We ran GGA-PBEsol on the (001) surface of Ti₂V₂C₃ [C2/m, No. 12] (14.8 Å thick layer) and found that its computed E_gap is 0.0 eV.